{"compound": "ZnHf4C2Sb", "space_group": "P-6m2", "method": "r2SCAN", "intraband plasma frequency [eV]": 4.07, "Fermi-surface rms average of v_F [×10⁵ m/s]": 4.72, "ρ·λ [×10⁻¹⁶ Ω m²]": 16.0, "minimum plasma frequency [eV]": 2.13, "max. plasma freq. [eV]": 4.75, "resistivity–mean free path product along the best axis [×10⁻¹⁶ Ω m²]": 12.4}
{"compound": "Y6Ru2Al", "space_group": "Immm", "method": "r2SCAN", "intraband plasma frequency [eV]": 1.51, "Fermi-surface rms average of v_F [×10⁵ m/s]": 1.59, "ρ·λ [×10⁻¹⁶ Ω m²]": 38.0, "minimum plasma frequency [eV]": 1.45, "max. plasma freq. [eV]": 1.62, "resistivity–mean free path product along the best axis [×10⁻¹⁶ Ω m²]": 33.5}
{"compound": "Pt2RhGe", "space_group": "Fmmm", "method": "r2SCAN", "intraband plasma frequency [eV]": 3.05, "Fermi-surface rms average of v_F [×10⁵ m/s]": 2.46, "ρ·λ [×10⁻¹⁶ Ω m²]": 13.9, "minimum plasma frequency [eV]": 2.77, "max. plasma freq. [eV]": 3.28, "resistivity–mean free path product along the best axis [×10⁻¹⁶ Ω m²]": 11.8}
{"compound": "RuLu", "space_group": "Pm-3m", "method": "r2SCAN", "intraband plasma frequency [eV]": 7.40, "Fermi-surface rms average of v_F [×10⁵ m/s]": 7.06, "ρ·λ [×10⁻¹⁶ Ω m²]": 6.98}
{"compound": "La6BiAs2Se3", "space_group": "C2/m", "method": "r2SCAN+rVV10", "intraband plasma frequency [eV]": 3.30, "Fermi-surface rms average of v_F [×10⁵ m/s]": 5.59, "ρ·λ [×10⁻¹⁶ Ω m²]": 26.6, "minimum plasma frequency [eV]": 2.89, "max. plasma freq. [eV]": 3.70, "resistivity–mean free path product along the best axis [×10⁻¹⁶ Ω m²]": 22.0}
{"compound": "Pd8SiP2", "space_group": "C2/m", "method": "r2SCAN", "intraband plasma frequency [eV]": 4.24, "Fermi-surface rms average of v_F [×10⁵ m/s]": 5.33, "ρ·λ [×10⁻¹⁶ Ω m²]": 15.5, "minimum plasma frequency [eV]": 3.39, "max. plasma freq. [eV]": 4.69, "resistivity–mean free path product along the best axis [×10⁻¹⁶ Ω m²]": 13.6}
{"compound": "Pd2Ca13", "space_group": "P-1", "method": "r2SCAN", "intraband plasma frequency [eV]": 2.68, "Fermi-surface rms average of v_F [×10⁵ m/s]": 3.36, "ρ·λ [×10⁻¹⁶ Ω m²]": 25.1, "minimum plasma frequency [eV]": 2.63, "max. plasma freq. [eV]": 2.73, "resistivity–mean free path product along the best axis [×10⁻¹⁶ Ω m²]": 24.1}
{"compound": "Al13V", "space_group": "C2/m", "method": "r2SCAN", "intraband plasma frequency [eV]": 4.40, "Fermi-surface rms average of v_F [×10⁵ m/s]": 5.65, "ρ·λ [×10⁻¹⁶ Ω m²]": 15.8, "minimum plasma frequency [eV]": 3.55, "max. plasma freq. [eV]": 5.21, "resistivity–mean free path product along the best axis [×10⁻¹⁶ Ω m²]": 11.8}